{"compound": "β-Ga₂O₃", "system": "lead on the gallium site (Pb_Ga), 6-fold O-coordinated Ga site, mean distance 2.00 Å, total magnetic moment 0 μB for q = +1 and 1 μB for q = 0", "method": "HSE06 + one-dimensional multiphonon theory", "remark": "one charge is never the lowest (negative U); from an extrapolated curve; near or past the s-wave limit, so it only shows fast capture; such values missed their lab check badly, and real capture can be far faster", "σn (direct multiphonon, 300 K, q = +1) [cm²]": 1.3e-12, "σn (direct multiphonon, 150 K, q = +1) [cm²]": 2.5e-12, "σn (direct multiphonon, 450 K, q = +1) [cm²]": 8.5e-13, "direct multiphonon rate coefficient for electron capture at T = 300 K into the defect with initial charge q = +1 [cm³/s]": 2.9e-05, "Ea of the electron capture cross section around 300 K, defect initially in charge state +1 [eV]": -0.02}